Simulation summary

Calculations on Cd5 Hg1 Se4 Te2 (C2) with r2SCAN+rVV10 yield a formation energy of -0.6 eV per atom.
With r2SCAN+U, we obtain for Cu6 O8 Pt1 (P-1) a formation energy of -0.8 eV per atom.
With r2SCANh, we obtain for Cd27Be6Ga2S35 (P1) a formation energy of -0.9 eV per atom.
When N1 Zr1 (fcc metal lattice, Fm-3m) is measured, the formation enthalpy is -365.3 kJ/mol (298 K). Calculations on N1 Zr1 (P6_3/mmc) with r²SCAN yield a formation energy of -1.8 eV per atom.
With r2SCAN+rVV10, we obtain for Be12 C5 Mg1 N2 (R-3m) a formation energy of -0.5 eV per atom.
With r²SCAN, we obtain for Al1 Rb1 Si1 (P4/nmm) a formation energy of -0.1 eV per atom.
With r²SCAN, we obtain for Cr3 Nb2 Si1 (P6_3/mmc) a formation energy of -0.2 eV per atom.
With GGA-PBEsol, we obtain for Ba5 Ge3 (P4/ncc) a formation energy of -0.6 eV per atom.
With r2SCAN+rVV10, we obtain for I1 N1 O4 Y4 (P-3m1) a formation energy of -3.1 eV per atom.
Experimentally, C1 Si1 (cubic, beta, F-43m) has a formation enthalpy of -65.3 kJ/mol, or -0.338 eV/atom (298.15 K). Calculations on C1 Si1 (Pnma) with r²SCAN yield a formation energy of -0.3 eV per atom.
With r2SCAN+rVV10, we obtain for Na1 S6 Sc1 Zr2 (P-31m) a formation energy of -1.9 eV per atom.
With HSE, we obtain for Cu7 Ge1 Hf1 Mo3 O20 (P1) a formation energy of -1.5 eV per atom.
Calculations on S27 V13 (P2_1) with r2SCAN+rVV10 yield a formation energy of -1.0 eV per atom.
Calculations on Mo2 S1 Se3 (R3m) with r²SCAN yield a formation energy of -0.8 eV per atom.
Calculations on B6 Bi4 Hf12 Pb5 (P-62m) with r²SCAN yield a formation energy of -0.5 eV per atom.
With r²SCAN, we obtain for Cu16 Y6 Zn7 (Fm-3m) a formation energy of -0.3 eV per atom.